Calculated properties

HISS run on Ta₅Sb₄ (001) surface in I4/m, thickness t = 7.0 Å finished: theoretical electronic band gap = 0.00 eV